DFT results

orthorhombic-I ZrO2 (Pbca) was studied in DFT (r2SCAN), where its density ρ equals 6.04 g cm⁻³, its signed distance to the hull of all other phases (positive above) equals 13 meV/atom and its cohesive energy of the solid equals 7.52 eV/atom. In the lab, ZrO2 (phase not stated) shows a density of 6.1 g/cm³ (ceramic, hot isostatically pressed) and a cohesive energy of 7.7 eV per atom (heat of atomization, solid oxide).